Calculated properties

gas-phase ion-pair formation e⁻ + WCl5(SMe2) → WCl5⁻ + Me2S⁺ + e⁻ by B2GP-PLYP-D3(BJ)//ωB97X-D3(BJ) (remark: not checked against measurements) -> thermochemical threshold Eth(0 K) 6.38 eV
gas-phase dissociative ionization e⁻ + BHMe → BMe + H⁺ + 2 e⁻ by PBE0-D3(BJ)//ωB97X-D3(BJ) (remark: not checked against measurements) -> thermochemical threshold Eth(0 K) 16.95 eV
SiHBr + Br⁻ channel of DEA to gaseous SiHBr2 by CCSD(T)//ωB97X-D3(BJ) (remark: not checked against measurements) -> thermochemical threshold Eth(0 K) -0.70 eV
gas-phase dissociative electron attachment e⁻ + MoCl2(OMe) → MoCl2 + OCH3⁻ by PBE0-D3(BJ)//ωB97X-D3(BJ) (remark: not checked against measurements) -> thermochemical threshold Eth(0 K) 2.34 eV
gas-phase reaction e + RhCl(CO) → Rh(CO) + Cl⁺ + 2e by B2GP-PLYP-D3(BJ)//ωB97X-D3(BJ) (remark: not checked against measurements; a ground state's spin is unsure) -> thermochemical threshold Eth(0 K) 16.04 eV
gas-phase dissociative ionization e⁻ + GeF(dmamp) → GeF⁺ + dmamp + 2 e⁻, dmamp: 1-dimethylamino-2-methyl-2-propoxo by PBE0-D3(BJ)//ωB97X-D3(BJ) (remark: not checked against measurements) -> thermochemical threshold Eth(0 K) 12.08 eV
the gas-phase dissociative ionization e⁻ + Mg(iPr-amd) → Mg + iPr-amd⁺ (rearranged) + 2 e⁻, iPr-amd: N,N'-diisopropylacetamidinato by r2SCAN-D4//ωB97X-D3(BJ) (remark: not checked against measurements) -> thermochemical threshold Eth(0 K) 8.33 eV
polar dissociation of an isolated MgH2 molecule to MgH⁺ and H⁻ by electron impact by CCSD(T)//ωB97X-D3(BJ) (remark: not checked against measurements) -> thermochemical threshold Eth(0 K) 9.19 eV
gas-phase reaction e + CClBrI2 → CBrI2 + Cl⁺ + 2e by PBE0-D3(BJ)//ωB97X-D3(BJ) -> thermochemical threshold Eth(0 K) 15.72 eV
formation of a rearranged MoHCl⁺ ion via e⁻ + Mo(O)HCl → MoHCl⁺ + O + 2e⁻ in the gas phase by ωB97M-V//ωB97X-D3(BJ) (remark: not checked against measurements) -> thermochemical threshold Eth(0 K) 14.57 eV
gas-phase ion-pair formation e⁻ + GaCl(NMe2)2 → Ga(NMe2)2⁺ + Cl⁻ + e⁻ by B2GP-PLYP-D3(BJ)//ωB97X-D3(BJ) (remark: not checked against measurements) -> thermochemical threshold Eth(0 K) 7.17 eV
polar dissociation of an isolated ZrF2Cl2 molecule to ZrF2Cl⁺ and Cl⁻ by electron impact by CCSD(T)//ωB97X-D3(BJ) (remark: not checked against measurements) -> thermochemical threshold Eth(0 K) 9.43 eV
dissociative electron capture by gaseous Nb(SiH3)Cl4 to form the NbCl4⁻ anion and neutral SiH3 by ωB97M-V//ωB97X-D3(BJ) (remark: not checked against measurements) -> thermochemical threshold Eth(0 K) -1.33 eV
gas-phase dissociative ionization e⁻ + AlF3(SMe2) → AlF3⁺ + Me2S + 2 e⁻ by B2GP-PLYP-D3(BJ)//ωB97X-D3(BJ) (remark: not checked against measurements) -> thermochemical threshold Eth(0 K) 15.69 eV
CO⁺ + Ir(NH3) + 2e⁻ fragmentation channel of gas-phase Ir(CO)(NH3) under electron impact by B2GP-PLYP-D3(BJ)//ωB97X-D3(BJ) (remark: not checked against measurements; spin-contaminated) -> thermochemical threshold Eth(0 K) 17.79 eV
H2CS + H⁻ channel of DEA to gaseous CH2SH, parent molecule: sulfanylmethyl radical by ωB97M-V//ωB97X-D3(BJ) (remark: not checked against measurements) -> thermochemical threshold Eth(0 K) 1.12 eV